Calculated properties

(11-20)-oriented BaGePd2 surface [R-3m, #166], 13.1 Å film / optB88-vdW / N(E) within ~0.2 eV of E_F: 0.535 states/eV per atom
Ge2O5Sr [C2/c, #15], Ga_Ge (6-fold site), 1 in 8 / r²SCAN / a-axis length: 6.708 angstrom / lattice constant b: 9.009 angstrom / c-axis length: 7.021 angstrom / ⟨d⟩ from the doped site to its 6 NNs: 1.989 angstrom / change in cell volume per atom: 1.121 %
(110)-oriented Cu2In4Sr3 surface [C2/m, #12], 12.9 Å film / AM05 (remark: doubtful: the cells may differ in a second way, such as a distortion that only some of them made, so their differences needn't come from the stated change) / N(E) within ~0.2 eV of E_F: 0.714 states/eV per atom
(100)-oriented Al6AsSb5 surface [C2, #5], 19.3 Å film / PBEsol / conduction band minimum below the vacuum level: 4.3 eV
Ni2AuIn [P6mm], (10-10) surface, 10.2 Å film / HSE06 (remark: doubtful: it includes the strain energy of another functional's geometry) / E_surf: 1.1 J m-2
(100)-oriented CoSnY surface [Pnma, #62], 3.6 Å film / EV93 / ionization energy: 3.0 eV
Ga4Y3Zn2 [C2/m, #12], Zr_Y (site 2 of 2), 1 in 9 / LDA (remark: doubtful: it includes the strain energy of another functional's geometry) / energy of substitution: 0.3 eV
Hf3S6Se2Zr [Pm, #6] / HLE17 / calculated largest energy gap near the Fermi level: 1.104 eV / calculated highest occupied to lowest unoccupied eigenvalue gap: 1.104 eV
MgS3Zn2 [P31m, #157], Cl_S (next to 4 Zn), 1 in 18 / r²SCAN / a-axis length: 6.755 angstrom / c-axis length: 6.352 angstrom / ⟨d⟩ from the doped site to its 4 NNs: 2.556 angstrom / change in cell volume per atom: 1.745 %
HfPd2Au [P4/mmm] / r²SCAN / ΔH_f: -0.7 eV per atom
Hg6SSe2Te3 [P1], P substituting for Te (site 1 of 3), 1 in 9 / PET-OMat-S (machine-learned potential) / energy of substitution: 0.9 eV
Ag3RuSc4 [P4/mmm, #123] / HSE06 / N(E) within ~0.4 eV of E_F: 0.539 states/eV per atom
(010)-oriented HO2Tb surface [P2_1/m, #11], 7.3 Å film / PBEsol (remark: doubtful: the gap is so narrow that the bands may be crossed or inverted) / calculated bandgap: 0.0 eV
(100)-oriented FrLiPo surface [P4/nmm, #129], 10.3 Å film / PBEsol / ionization energy: 3.7 eV
MoPd5 [Cmmm] / MS-B86bl / N(E) within ~0.2 eV of E_F: 0.834 states/eV per atom
Pd [Fm-3m], Zr substituting for Pd, 1 in 27 / PET-MAD-S 1.6 (machine-learned potential) / energy of substitution: -4.2 eV